First-principles data

Q: What does HSE06 give for C on Ga's site with added H near the interface of Al2O3 on cation-terminated In0.5Ga0.5As(001) (2.9 Å into the In0.5Ga0.5As from interface 1, the upper cation-terminated (001) face of In0.5Ga0.5As against Al2O3) (remark: one site in one model; includes a wider rearrangement of the stack; the defect moves or rebonds away from this site; not checked against measurements)?
A: The Eb (>0 bound) vs. interstitial H at 7.3 Å in In0.5Ga0.5As, EF = E_VBM(In0.5Ga0.5As) is 1.70 eV, the H trapping energy relative to the H interstitial 7.3 Å into In0.5Ga0.5As (positive = bound), EF at the gap center of In0.5Ga0.5As is 1.94 eV and the E_bind(H) w.r.t. H_i 7.3 Å into In0.5Ga0.5As, positive if bound, EF at CBM(In0.5Ga0.5As) is 2.46 eV.